First-principles data

1. amorphous Ga-Zn mixed oxide with a molar Ga-to-Zn ratio of 2:1, Ga atom (with a share of the trapped electrons; neighbours O at 1.85, 1.87 and 1.98 Å; nearest metal Ga at 2.60 Å; 1.66 Å from the defect) at an O vacancy (charge 0; the missing O was bonded to 2 Ga and 1 Zn; nearest metals Ga at 1.5 Å, Ga at 1.7 Å, Zn at 2.2 Å, Ga at 3.2 Å and Ga at 3.3 Å): r²SCAN (remark: a learned potential made the glass) s-electron gain inside the atomic sphere vs. the same atom with no defect 0.08
2. amorphous In-Ga mixed oxide with a molar In-to-Ga ratio of 1:1, In atom (with a share of the trapped electrons; neighbours O at 2.15, 2.24, 2.24, 2.30 and 2.44 Å; nearest metal Ga at 2.68 Å; 2.86 Å from the defect) at interstitial H (charge -1; as a hydroxyl; nearest metals Ga at 2.4 Å, Ga at 2.5 Å, Ga at 2.5 Å, Ga at 2.8 Å and In at 2.9 Å): r²SCAN (remark: a learned potential made the glass; it may ionize in a larger cell; metals trap two of the electrons, and in HSE06 such forms are almost never as stable as charge +1; includes a lasting rearrangement of the glass) s-electron gain inside the atomic sphere vs. the same atom with no defect 0.12
3. amorphous InGaZnO_x (In/Ga/Zn molar ratio 3/1/2), In atom (with a share of the trapped electrons; neighbours O at 2.15, 2.20, 2.24, 2.25 and 2.27 Å; nearest metal In at 3.13 Å; 1.78 Å from the defect) at an O vacancy (charge 0; the missing O was bonded to 3 In; nearest metals In at 1.8 Å, In at 1.8 Å, In at 2.1 Å, Ga at 3.6 Å and Zn at 3.7 Å): r²SCAN (remark: a learned potential made the glass) s-electron gain inside the atomic sphere vs. the same atom with no defect 0.06
4. amorphous InGaZnO_x (In/Ga/Zn molar ratio 1/1/2), In atom (with a share of the trapped electrons; neighbours O at 2.10, 2.20 and 2.21 Å; nearest metal In at 2.86 Å; 1.7 Å from the defect) at an O vacancy holding one H (charge -1; as H on metal; the missing O was bonded to 1 In, 1 Ga and 2 Zn; nearest metals In at 1.7 Å, In at 2.1 Å, Zn at 2.2 Å, Ga at 2.7 Å and Zn at 3.2 Å): r²SCAN (remark: a learned potential made the glass; metals trap two of the electrons, and in HSE06 such forms are almost never as stable as charge +1; includes a lasting rearrangement of the glass) s-electron gain inside the atomic sphere vs. the same atom with no defect 0.13
5. amorphous In-Zn mixed oxide with a molar In-to-Zn ratio of 2:1, In atom (with a share of the trapped electrons; neighbours O at 2.09, 2.20 and 2.33 Å; nearest metal In at 3.11 Å; 2.05 Å from the defect) at an O vacancy holding one H (charge -1; as H on metal; the missing O was bonded to 3 In; nearest metals In at 2.0 Å, In at 2.0 Å, In at 2.2 Å, In at 3.3 Å and In at 3.8 Å): r²SCAN (remark: a learned potential made the glass; the structure isn't a minimum in HSE06; it may ionize in a larger cell; metals trap two of the electrons, and in HSE06 such forms are almost never as stable as charge +1; includes a lasting rearrangement of the glass) s-electron gain inside the atomic sphere vs. the same atom with no defect 0.21
6. amorphous In-Ga-Zn oxide (In:Ga:Zn = 4:1:1), In atom (with a share of the trapped electrons; neighbours O at 2.08, 2.10 and 2.15 Å; nearest metal In at 2.86 Å; 1.48 Å from the defect) at an O vacancy (charge 0; the missing O was bonded to 3 In; nearest metals In at 1.5 Å, In at 1.9 Å, In at 2.9 Å, In at 3.5 Å and In at 3.7 Å): r²SCAN (remark: a learned potential made the glass; the structure isn't a minimum in HSE06) s-electron gain inside the atomic sphere vs. the same atom with no defect 0.12
7. amorphous InGaZnO_x (In/Ga/Zn molar ratio 2/1/1), In atom (with a share of the trapped electrons; neighbours O at 2.23, 2.23, 2.23 and 2.25 Å; nearest metal Zn at 2.68 Å; 2.15 Å from the defect) at an O vacancy holding one H (charge -1; as H on metal; the missing O was bonded to 2 In and 2 Zn; nearest metals Zn at 1.5 Å, In at 2.1 Å, In at 2.2 Å, Zn at 2.4 Å and In at 3.4 Å): r²SCAN (remark: a learned potential made the glass; it may ionize in a larger cell; metals trap two of the electrons, and in HSE06 such forms are almost never as stable as charge +1) s-electron gain inside the atomic sphere vs. the same atom with no defect 0.20
8. amorphous InGaZnO4, In atom (with a share of the trapped electrons; neighbours O at 2.20, 2.20, 2.21 and 2.29 Å; nearest metal Zn at 2.64 Å; 1.67 Å from the defect) at an O vacancy (charge 0; the missing O was bonded to 1 In, 1 Ga and 2 Zn; nearest metals In at 1.7 Å, Zn at 1.9 Å, Zn at 2.1 Å, Ga at 2.6 Å and In at 3.3 Å): r²SCAN (remark: a learned potential made the glass) s-electron gain inside the atomic sphere vs. the same atom with no defect 0.14
9. amorphous In-Zn mixed oxide with a molar In-to-Zn ratio of 1:1, Zn atom (with a share of the trapped electrons; neighbours O at 1.98, 2.06 and 2.10 Å; nearest metal Zn at 2.62 Å; 4.12 Å from the defect) at interstitial H (charge -1; as a hydroxyl; nearest metals Zn at 2.0 Å, In at 2.4 Å, In at 2.7 Å, In at 2.7 Å and In at 3.0 Å): r²SCAN (remark: a learned potential made the glass; metals trap two of the electrons, and in HSE06 such forms are almost never as stable as charge +1) s-electron gain inside the atomic sphere vs. the same atom with no defect 0.05
10. amorphous In-Ga mixed oxide with a molar In-to-Ga ratio of 3:1, In atom (with a share of the trapped electrons; neighbours O at 2.11, 2.13, 2.23, 2.31 and 2.38 Å; nearest metal Ga at 2.78 Å; 1.95 Å from the defect) at an O vacancy (charge 0; the missing O was bonded to 2 In and 1 Ga; nearest metals Ga at 1.6 Å, In at 2.0 Å, In at 2.6 Å, In at 2.9 Å and In at 3.7 Å): r²SCAN (remark: a learned potential made the glass) s-electron gain inside the atomic sphere vs. the same atom with no defect 0.05
11. amorphous InGaZnO_x (In/Ga/Zn molar ratio 4/2/3), Zn atom (with a share of the trapped electrons; neighbours O at 1.91, 1.91 and 2.11 Å; nearest metal In at 2.70 Å; 3.77 Å from the defect) at interstitial H (charge -1; as a hydroxyl; nearest metals In at 2.4 Å, In at 2.5 Å, Ga at 2.9 Å, Ga at 2.9 Å and In at 3.1 Å): r²SCAN (remark: a learned potential made the glass; it may ionize in a larger cell; metals trap two of the electrons, and in HSE06 such forms are almost never as stable as charge +1; includes a lasting rearrangement of the glass) s-electron gain inside the atomic sphere vs. the same atom with no defect 0.06
12. amorphous InGaZnO_x (In/Ga/Zn molar ratio 2/3/1), In atom (with a share of the trapped electrons; neighbours O at 2.12, 2.14, 2.17 and 2.22 Å; nearest metal Ga at 2.75 Å; 3.86 Å from the defect) at interstitial H (charge -1; as a hydroxyl; nearest metals Ga at 2.5 Å, Ga at 2.7 Å, In at 2.8 Å, In at 3.0 Å and Ga at 3.2 Å): r²SCAN (remark: a learned potential made the glass; it may ionize in a larger cell; metals trap two of the electrons, and in HSE06 such forms are almost never as stable as charge +1) s-electron gain inside the atomic sphere vs. the same atom with no defect 0.09